According to DFT (PBEsol), cesium mercury gallium selenide (CsHg2GaSe4) (I222, No. 23) has a bulk modulus of 17 GPa.
According to DFT (PBEsol), ZnIn2GeO6 (R-3, No. 148) has a bulk modulus of 146 GPa.
At the DFT (PBEsol) level, CaAl intermetallic (Cmcm, No. 63) shows a bulk modulus of 37 GPa.
According to DFT (PBEsol), ZrHf2CN2 (Imm2, No. 44) has a bulk modulus of 266 GPa.
According to PET-MAD-S 1.6 (machine-learned potential), Hf4RhCd intermetallic (P4/mmm, No. 123) has a bulk modulus of 114 GPa.
At the DFT (PBEsol) level, calcium ruthenium rhodium arsenide (CaRuRhAs2) (I-4m2, No. 119) shows a bulk modulus of 101 GPa.
According to SevenNet-l3i5 (machine-learned potential), TiTaW2 intermetallic (Pmmm, No. 47) has a bulk modulus of 215 GPa.
At the DFT (PBEsol) level, La2GaZn2Ge (P-6m2) shows a bulk modulus of 71 GPa.
According to SevenNet-l3i5 (machine-learned potential), Ir5Pt intermetallic (P4/mmm, No. 123) has a bulk modulus of 320 GPa.
According to PET-OMAD-S (machine-learned potential), Ti2WAl (P4/mmm) has a bulk modulus of 138 GPa.
At the PET-MAD-S 1.6+D3(BJ) (machine-learned potential) level, Be4Mg3Se2Te5 (R3m, No. 160) shows a bulk modulus of 49 GPa.
According to DFT (PBEsol), In3GaPSb3 (Amm2, No. 38) has a bulk modulus of 47 GPa.
At the PET-MAD-S 1.6 (machine-learned potential) level, Mo3Rh2Cu3 (Amm2) (remark: doubtful: it relaxed to a cell whose proportions differ from the given one's by over 8%) shows a bulk modulus of 187 GPa.
At the MACE-MPA-0 (machine-learned potential) level, nickel scandium germanide (Ni2ScGe2) (I4/mmm, No. 139) shows a bulk modulus of 117 GPa.
At the PET-OMat-S (machine-learned potential) level, calcium ruthenium rhodium germanide (Ca2RuRhGe2) (P-4m2, No. 115) shows a bulk modulus of 64 GPa.
According to N12, MgHg4STe4 (Imm2, No. 44) has a bulk modulus of 40 GPa.